Compound, Symmetry, Case, Method, Mean atomic volume [Å3/atom]
Au9CuAg2 intermetallic, Cmmm, at 8 GPa, HSE06, 16.3
Li2TlAsS4, I-42m, +1.5% biaxial strain in the (100) plane, r2SCAN, 23.0
lead cadmium tin selenide (Pb5CdSn2Se8), Cm, -, PBEsol, 27.0
magnesium zinc arsenide (Mg2ZnAs2), Ibam, -1.5% uniaxial strain along [001], TM, 19.1